DFT results

With r²SCAN+rVV10//rev-vdW-DF2, we obtain for the bond-breaking step that turns adsorbed AlFI$_2$ into adsorbed AlFI plus iodine adatom on Al/Ni-terminated NiAl(110) (remark: the same calculation in rev-vdW-DF2 missed its lab check) an E$_{TS}$ relative to the gas-phase reactant of -2.32 eV.
Calculations on fcc Ir (space group Fm-3m) ((110) top surface, current along [1-10], single crystal with fully diffuse surfaces) with r²SCAN + a Boltzmann size-effect model (remark: not checked against measurements) yield a square-wire resistivity at 295 K and 5 nm linewidth of 10.3 μΩ-cm, a square-wire resistivity at 295 K and 10 nm linewidth of 7.61 μΩ-cm and a square-wire resistivity at 295 K and 20 nm linewidth of 6.15 μΩ-cm.
With LC-ωPBE-D3(BJ)/SMD//B3LYP-D4, we obtain for the wet-etch step in which aqueous HF cleaves the Si-H bond on silicon (modeled as the cluster SiH(SiH$_3$)$_2$-H) (microsolvated by 3 extra waters, 1 mol/L etchant, associative route) (remark: this method missed its lab check; the change with temperature is unreliable) a log10(k$_{Eyring}$/s⁻¹) per bond at 80 °C with 1 mol/L etchant of -1.6.
Calculations on N-doped 4H-SiC (P6₃mc, 1.0×10²¹ cm⁻³, 2.08% of Si sites substituted) (ordered array of neutral impurities on hexagonal (h) sites, 4 nearest-neighbor C, pure host's r2SCAN lattice, local symmetry 3m, spin-orbit coupling neglected) with HSE06 on r²SCAN geometries (remark: not checked against measurements; another form is close in energy, and other methods may prefer it) yield a fraction of the conduction band edge state on nitrogen of 1.4 % and a spin splitting at the bottom of the conduction band (E$_{minority}$ − E$_{majority}$) of 0.015 eV.
Calculations on a C atom (in C2H5Zn; bonded to 3 H and C) of the adsorbed product of the step ZnEt2 → ZnEt* + Et* on clean Ru(0001) (adsorption density 0.99 nm⁻²) with PBEsol ΔSCF on r²SCAN+rVV10 geometries (remark: its lab check passed, but had no case like this; the product may have lower forms; a charge-transfer final state, so the main line may lie higher) yield a C 1s binding energy (referenced to the Fermi level, calibrated to one measured line) of 284.10 eV.
Calculations on Lu-doped wurtzite AlN with Lu on 16.7% of cation sites ((0001)-oriented film at +3% biaxial strain, single Al$_{40}$Lu$_8$N$_{48}$ special quasirandom structure) with r²SCAN+rVV10 (remark: not checked against measurements) yield an ε$_⊥$(0) relative to c at fixed strain of 9.15 and a clamped static relative permittivity along the c axis of 11.92.
Calculations on gaseous RhI2 (name: rhodium diiodide) with ωB97M-V//ωB97X-D3(BJ) (remark: a ground state's spin is unsure) yield a lowest-energy spin multiplicity of 4.
Calculations on the reaction C6H6 → C6H5* + H* (by C-H scission) on clean W(110) (lateral cell area 1.13 nm², under 10 Pa of gas) with transition-state theory on optB88-vdW//r²SCAN+rVV10 (remark: r2SCAN+rVV10 missed its lab check on sticking probabilities) yield an Arrhenius activation energy for reaction from the adsorbed state (250 °C) of 0.75 eV, a common logarithm of the forward reaction rate coefficient (per second, from the adsorbed state) at 250 °C of 6.3, a base-10 logarithm of the reverse rate coefficient in s⁻¹ at 250 °C of 4.5 and a log10 of the reaction probability at 250 °C of 0.0.
With DFT-HSE06, we obtain for the point defect $\mathrm{Si_{Hf}}$ in zircon-type hafnium silicate (charge -1, spin 1/2, about C1 symmetry, nucleus: O with 2 Si at 1.65 to 1.75 Å and 1 Hf at 2.35 Å, 1.75 Å from the atom with the most spin) a ¹⁷O A$_{iso}$ of -78.2 MHz, an anisotropic ¹⁷O hyperfine coupling constant b (A∥ = a + 2b) of -7.68 MHz, a nuclear quadrupole coupling constant of ¹⁷O of -5.03 MHz, an EFG asymmetry (V$_{xx}$ − V$_{yy}$)/V$_{zz}$ of 0.69, a net spin within the atom's Voronoi cell of 0.049 electrons and a net s-electron spin within the atom's projector augmented-wave sphere of 0.009 electrons.
Calculations on Ge on Al's site in ScAl7N8 (space group Cm) (an ordered alloy, on the 2a site with 4 N neighbours at a mean 1.91 Å, in the growth that favours it most, with chemical potentials relative to the elements of 0 eV for Ge and -2.23 eV for Al) with r²SCAN with HSE06 band edges (remark: the host itself is unstable; the chemical potentials are unsure; not checked against measurements) yield a formation energy E$_f$ of the defect with charge +1 for a Fermi level at the top of the valence band of -2.03 eV, a formation energy E$_f$ of the defect with charge -1 for a Fermi level at the top of the valence band of 6.75 eV, a formation energy E$_f$ of the defect with charge -2 for a Fermi level at the top of the valence band of 12.10 eV and a defect formation enthalpy with the Fermi energy at midgap of 0.64 eV.
Calculations on cyclo[CCH(O)CH2CH2CCHCHCH] adsorbed on Rh(211) with rev-vdW-DF2 (remark: this method missed its lab check) yield a reaction energy to form it from the gases H$_2$O, CH$_4$ and H$_2$ of 6.80 eV.
With r²SCAN+rVV10, we obtain for Ce-doped rutile TiO$_2$ (3 Ce replacing Ti in 8 formula units) (disorder modeled by one unstressed quasirandom cell, C2 space group, ideal rutile frame with b ≥ a) (remark: not checked against measurements; undoped rutile TiO2 comes out much too soft; includes local shifts around the defects) a mean polar displacement Δ_Ti along a of 0.169 Å, a polar displacement parallel to b averaged over titanium sites of 0.169 Å and an average polar shift of Ti in the c direction of 0.000 Å.
With PBE0-D3(BJ)//ωB97X-D3(BJ), we obtain for gaseous Ge(SMe)4 (name: tetrakis(methanethiolato)germane) (remark: not checked against measurements) an ionisation energy (vertical) of 8.38 eV, an adiabatic IP of 7.98 eV, an EA (adiabatic) of 0.63 eV and a vertical photodetachment energy of the anion of 1.98 eV.
With scalar-relativistic r²SCAN, we obtain for the aluminum–bismuth neutral-atom pair in isolation (interaction energy as a fraction of the bare internuclear repulsion, lowest state identified) (remark: not checked against measurements; lacks spin-orbit coupling, which matters here) a screening function at r = 1.6 Å of 0.00117, a screening function at r = 1.8 Å of 0.000484, a screening function at r = 2 Å of 0.000107, a screening function at r = 2.2 Å of -0.000115 and a screening function at r = 2.4 Å of -0.000242.
Calculations on an In atom (bonded to 4 O; 3.42 Å from the defect) at interstitial H (charge +1; as a hydroxyl; nearest metals Ga at 2.4 Å, Zn at 2.5 Å, Zn at 2.6 Å, Zn at 2.8 Å and Ga at 2.9 Å) in amorphous In-Ga-Zn oxide (In:Ga:Zn = 1:1:2) with LAK on r²SCAN geometries (remark: such values missed their lab check, which had only other elements; a learned potential made the glass) yield a ¹¹⁵In NQCC (C_Q) of 132 MHz.
Calculations on an ordered monolayer of the thiol C6H5F9S (R-SH → RS* + H*, R = 1H,1H,2H,2H-perfluorohexyl, H* on a surface anion) on bare monoclinic HfO$_2$(-111) substrate (1-molecule cell, 2.29 molecules/nm²) with rev-vdW-DF2 (remark: this kind of calculation missed its lab check) yield a monolayer thickness d between the uppermost atoms of the uncoated substrate and of the molecules, neglecting H of 6.5 Å.
Calculations on atomic Mo adsorbed on Si-terminated tetragonal MoSi2(112) precovered with 14.5 O per nm² (1.24 nm² cell) with RPBE//rev-vdW-DF2 (remark: the same calculation in rev-vdW-DF2 missed its lab check on clean surfaces; the surface itself rearranges; the layer rearranges into a higher form than its reference, and a lower one may exist; the layer has a lower arrangement that the search missed; may include a further rebuilding of the surface) yield an E$_{form}$ relative to bulk Mo of 0.55 eV and a ΔE$_{ads}$ relative to the clean surface (positive = weaker adsorption) of 0.07 eV.
With ωB97X-D3(BJ), we obtain for the gas-phase reaction HfCp2Cl2 + SiH(OSiH3)3 → Hf(Si(OSiH3)3)Cp2Cl + HCl (second reactant: a molecular model of a hydride; surface modeled: silica) an entropy change of the reaction at 298 K and 1 bar of -47.2 J/(mol K) and a vibrational zero-point term in Δ$_r$H of -7.0 kJ mol⁻¹.
With HSE06 on r²SCAN geometries, we obtain for an O atom (neighbours Zn at 1.90 Å (which has 3 O), Zn at 2.01 Å (4 O), In at 2.11 Å (4 O), In at 2.33 Å (6 O); 2.67 Å from the defect) at an O vacancy (charge +1; the missing O was bonded to 2 In and 2 Zn; nearest metals In at 2.1 Å, Zn at 2.2 Å, In at 2.3 Å, Zn at 2.5 Å and Zn at 3.5 Å) in amorphous multicomponent oxide with In, Ga and Zn cations in a mole ratio of 2:1:1 (remark: not checked against measurements; a learned potential made the glass; it may ionize in a larger cell; this form is never the stable one in HSE06) a ¹⁷O a$_{iso}$ of -83.0 MHz, a ¹⁷O hyperfine principal value (smallest in magnitude) of -73.0 MHz, a principal ¹⁷O HFCC (middle in magnitude) of -73.0 MHz and a principal value of A(¹⁷O) with the largest magnitude of -103 MHz.
Calculations on the gas-phase reaction AuMe(NMe3) → AuMe + NMe3 with CCSD(T)//PBE0-D3(BJ) yield an enthalpy of bond dissociation at 298 K of 137.1 kJ mol⁻¹.
Calculations on O$_3$⁻(g) → O$_2$⁻(g) + O(g) (parent molecule: ozone) with ωB97M-V//ωB97X-D3(BJ) (remark: not checked against measurements) yield an E$_{diss}$ at 0 K of 2.69 eV.
Calculations on Ni_Pt in free-standing monolayer 1T-PtS$_2$ with dielectric-dependent range-separated hybrid r²SCAN (remark: a charge is only barely stable) yield a thermodynamically stable charge state with the Fermi level at mid-gap of 0.00 e, a largest stable q (signed) of 1 e and a lower limit of the stable charge-state range of -1 e.
With PBE0-D3(BJ)//ωB97X-D3(BJ), we obtain for the FeCl(CO)$_2$⁺ + Cl + 2e⁻ channel in electron ionization of gaseous FeCl$_2$(CO)$_2$ (remark: not checked against measurements) a 0 K thermochemical threshold energy of 11.15 eV.
Calculations on Si$_3$Ge (P-4m2) with a substitutional Sb concentration of 2.5×10²⁰/cm³ (2.08% of Ge lattice sites) (chemically ordered alloy, periodic neutral impurities, r2SCAN lattice of the undoped host, spin-orbit coupling neglected) with TASK on r²SCAN geometries (remark: not checked against measurements) yield a Fermi energy measured from the bottom of the conduction band for rigid filling of the undoped host bands with as many electrons of 0.297 eV and a DOS at the Fermi level in the rigid-band approximation (undoped host, same electron density) of 2.2e+21 per eV per cm³.
With r²SCAN+rVV10, we obtain for B-doped wurtzite AlN with B on 8.33% of cation sites ((0001) film, +2% biaxial strain, one Al$_{44}$B$_4$N$_{48}$ SQS, single-domain) a frozen-ion piezoelectric stress coefficient e33 of -0.34 C m⁻², an e33 (internal-strain contribution) of 2.22 C m⁻² and an unrelaxed-ion elastic constant C33 of 456 GPa.
Calculations on substitutional F on the O site in amorphous In-Ga-O (In:Ga = 3:1) (O site originally coordinated by Ga (1.93 Å) and three In (2.14, 2.16, 2.27 Å), E$_F$ at the CBM, referenced to ½F$_2$ and ½O$_2$) with DD-PBE0 (remark: a learned potential made the glass; not checked against measurements; one site in one model) yield a formation energy in charge state +1 of -0.51 eV and a formation energy in charge state -1 of 1.26 eV.
With CCSD(T)//PBE0-D3(BJ), we obtain for the gas-phase reaction InH2(SH) → InH2 + SH (remark: not checked against measurements) an enthalpy of bond dissociation at 298 K of 329.0 kJ mol⁻¹.
With DFT-r2SCAN, we obtain for an O atom (bonded to 3 In; to 4 In without the defect; 2.68 Å from the defect) at interstitial H (charge -1; as a hydroxyl; nearest metals In at 2.4 Å, In at 2.7 Å, In at 2.7 Å, In at 2.7 Å and In at 2.8 Å) in amorphous InZnO_x (In/Zn = 5/1) (remark: such values missed their lab check; a learned potential made the glass; it may ionize in a larger cell; metals trap two of the electrons, and in HSE06 such forms are almost never as stable as charge +1) a NQCC C_Q for ¹⁷O of 4.11 MHz and an electric-field-gradient (EFG) asymmetry η of 0.11.
With DFT-r2SCAN, we obtain for Y-doped wurtzite Al$_{0.67}$Sc$_{0.33}$N with Y on 16.7% of cation sites ((0001) film, 0% biaxial strain, one Al$_{24}$Sc$_{16}$Y$_8$N$_{48}$ SQS, single-domain) (remark: not checked against measurements) a C11 of 254 GPa, a C12 of 145 GPa, a C13 of 128 GPa, a C33 of 170 GPa and a C44 of 94 GPa.
Calculations on the reaction Hf(NMe2)4 → Hf(NMe2)3* + NMe2* (Hf(NMe2)4 = tetrakis(dimethylamido)hafnium) at a full inhibitor layer of (dimethylamino)trimethylsilane (bound by SiMe3(NMe2) + H* → SiC3H9* + C2H7N; 2.7 per nm²), less one molecule per cell, on amorphous MoO$_3$ with 4.1 × 10¹⁴ OH/cm² (model of Mo native oxide) (1.46 nm² surface unit cell) with r²SCAN+rVV10 (remark: not checked against measurements; one patch of a glass that a learned potential made) yield a ΔE, separated reactants → adsorbed products of -1.24 eV.
Calculations on Cl on O's site next to interstitial H in monoclinic ZrO2 (space group P21/c) (charge +2, at a 3-fold site of O, C1 symmetry, local vibrational mode: the highest of 2, mainly a stretch of O-H) with HSE06 at r²SCAN's lattice yield a harmonic vibrational frequency of 3620 cm⁻¹.
Calculations on Mo(CO)6 adsorbed on amorphous SiO2 with 4.1 Si-CH3 per nm² (coverage 0.69 per nm², intact) with rev-vdW-DF2//r²SCAN+rVV10 (remark: not checked against measurements; one small patch, and a learned potential made the glass) yield an electronic adsorption energy ΔE$_{ads}$, exothermic negative of -0.46 eV.